* Ta6WC7 in C2/m, neutral vacant W site (VW), supercell of 56 atoms: DFT-r2SCAN mean outward relaxation of the nearest neighbours around the defect 0.032 Å, largest displacement magnitude among host-lattice atoms 0.091 Å
* CdZnO2 in Cmmm, neutral O vacancy (next to 2 Cd and 2 Zn), 32-atom cell: DFT-HSE06 calculated largest gap near EF 1.949 eV, calculated E_gap (HOMO-LUMO) 1.949 eV
* TiCo3, slab cut parallel to the (0001) plane, film thickness ~8 Å: BEEF-vdW (remark: doubtful) density of states within about 0.2 eV of the Fermi energy 1.025 states/eV per atom, spin polarization ratio near the Fermi energy -56.73 %, maximum atom-resolved spin moment 1.342 Bohr magnetons
* Cs2TlSb in Imm2: r²SCAN+rVV10+SOC (remark: doubtful: it includes the strain energy of another functional's geometry) formation energy from the elements -0.50 eV atom⁻¹